DFT results

| Crystal | Theory | Remark | Result |
|---|---|---|---|
| hexagonal LaBr3(10-10)/hexagonal MoTe2(0001) heterojunction | r2SCAN+rVV10 with HSE06 band edges | - | valence offset (film less substrate) -2.55 eV; conduction offset (film less substrate) 0.642 eV |
| Fm-3m Ag(110) on R3m BaTiO3(11-20) | r2SCAN+rVV10 with HSE06 band edges | this method failed a lab check: a barrier's change between two metals on one substrate | electron barrier 0.237 eV; hole barrier 3.43 eV |
| hexagonal Ta5N6(10-10)/tetragonal CaWO4(001) stack | r2SCAN+rVV10 | - | shortest distance across 1.97 Å; interface dipole 0.147 eV |
| ZrC on GaSb(110) | r2SCAN with HSE06 band edges | this method failed a lab check: a barrier's change between two contacts on one III–V crystal; this method failed a lab check: a barrier's change between two nitrides or other such compounds on Si or Ge | electron barrier 0.331 eV; hole barrier 0.207 eV |
| hexagonal TaB2(0001)/tetragonal Cu2WS4(001) stack | r2SCAN+rVV10 | - | shortest distance across 2.44 Å; interface dipole 0.108 eV |
| tetragonal Cu2HgSiTe4(001)/cubic Si(100) stack | r2SCAN+rVV10 | - | shortest distance across 2.29 Å; interface dipole -0.443 eV |
| cubic Mo(110)/orthorhombic Bi2Al4O9(010) stack, lattice match 2 | r2SCAN+rVV10 | this method failed a lab check: work of separation | work of separation 2.11 J/m² |
| tetragonal GeO2(100)/monoclinic SrNb2O6(101) heterojunction | r2SCAN+rVV10 with HSE06 band edges | - | valence offset (film less substrate) 0.155 eV; conduction offset (film less substrate) -0.606 eV |
| hexagonal Ti2AlC(0001)/hexagonal CaAgP(10-10) stack | r2SCAN+rVV10 | this method failed a lab check: work of separation | work of separation 3.32 J/m² |
| P4/mmm CoPt(001) on Pnma Cr3C2(001) | r2SCAN+rVV10 | - | shortest distance across 2.33 Å |
| cubic Cu(111)/orthorhombic SrIn2O4(100) stack | r2SCAN+rVV10 | this method failed a lab check: work of separation | work of separation 1.92 J/m² |
| trigonal NiTe2(0001)/cubic TmTl(111) stack | r2SCAN+rVV10 | - | work of separation 1.94 J/m²; shortest distance across 2.90 Å; contact potential 1.64 eV |
| hexagonal Ti3Se4(10-10)/hexagonal Ru(0001) stack | r2SCAN+rVV10 | - | work of separation 2.21 J/m²; shortest distance across 2.43 Å; contact potential -1.51 eV |
| orthorhombic PtSi(011)/tetragonal AgGaTe2(110) stack | r2SCAN+rVV10 | - | shortest distance across 2.40 Å; interface dipole 0.374 eV |
| cubic SrS(100)/trigonal Ba5Ta4O15(0001) stack | r2SCAN+rVV10 | - | work of separation 0.486 J/m²; shortest distance across 2.69 Å; interface dipole 1.40 eV |
| rhombohedral MoS2(0001)/tetragonal PdSe(001) stack | r2SCAN+rVV10 | - | work of separation 0.564 J/m²; shortest distance across 2.44 Å; interface dipole -0.458 eV |
| cubic NaI(100)/trigonal TiS2(0001) stack | r2SCAN+rVV10 | - | work of separation 0.229 J/m²; shortest distance across 3.38 Å; interface dipole -0.236 eV |
| amorphous Ta0.7Si0.3O2.35 in contact with GaN | r2SCAN with hybrid band edges | a learned potential made the glass; this method failed a lab check: barrier for electrons | electron barrier 1.46 eV |
| orthorhombic YSi(111)/rhombohedral Ba3V2O8(01-15) interface | r2SCAN+rVV10 with HSE06 band edges | this method failed a lab check: a barrier's change between two metals on one substrate | electron barrier 0.555 eV; hole barrier 4.79 eV |
| Pm-3m Ca3SnO(100) on P63/mmc BaNiO3(11-20) | r2SCAN+rVV10 with HSE06 band edges | - | valence offset (film less substrate) 3.25 eV; conduction offset (film less substrate) 0.295 eV |
| cubic BaSe(100)/trigonal Rb2PtC2(10-10) heterojunction | r2SCAN+rVV10 with HSE06 band edges | - | valence offset (film less substrate) -2.14 eV; conduction offset (film less substrate) -0.960 eV |
| P63/mmc Hf2S(10-10) on Fm-3m TaC(100) | r2SCAN+rVV10 | - | work of separation 1.99 J/m²; shortest distance across 2.21 Å; contact potential 0.550 eV |
| In0.3125Al0.6875As/In0.4375Al0.5625P interface, coherently strained to (001)-oriented In0.3125Al0.6875As | HSE06 + spin-orbit coupling | - | electron barrier from the first layer into the second -0.276 eV; hole barrier from the first layer into the second 0.295 eV; theoretical first layer's gap 1.88 eV; theoretical second layer's gap 1.90 eV |
| tetragonal IrO2(100)/orthorhombic Ag2O3(010) stack | r2SCAN+rVV10 | - | shortest distance across 1.79 Å; interface dipole 0.0421 eV |
| cubic Ge(100)/tetragonal PdS(001) heterojunction | r2SCAN+rVV10 with HSE06 band edges | - | valence offset (film less substrate) 1.02 eV; conduction offset (film less substrate) 0.805 eV |
| CoAl(110) on Al2O3(100) (β-gallia structure) | r2SCAN+rVV10 | - | spacing 2.40 Å |
| cubic Cu3VSe4(110)/orthorhombic BaMgF4(010) stack | r2SCAN+rVV10 | - | work of separation 0.473 J/m²; shortest distance across 1.96 Å; interface dipole 0.414 eV |
| Zr on AlAs(001) | r2SCAN | - | interface energy -1.30 J/m² |
| Fm-3m RbCl(110) on R3m BaTiO3(11-20), fit 2 | r2SCAN+rVV10 with HSE06 band edges | - | valence offset (film less substrate) -1.02 eV; conduction offset (film less substrate) 1.61 eV |
| monoclinic Pt5Se4(001)/hexagonal NbAu2(10-10) stack | r2SCAN+rVV10 | - | work of separation 3.07 J/m²; shortest distance across 2.51 Å; contact potential 1.29 eV |
| amorphous Al0.5Si0.5O1.5N0.17 in contact with GaN | r2SCAN with hybrid band edges | a learned potential made the glass | hole barrier 1.07 eV |
| tetragonal Nb3B2(100)/hexagonal BN(0001) stack | r2SCAN+rVV10 | - | shortest distance across 2.42 Å; interface dipole 1.09 eV |